(11-20)-oriented trigonal HgZn2Se2Te surface [P3m1], 4.2 Å film by DFT-HSE06 => conduction band minimum below the vacuum level 3.38 eV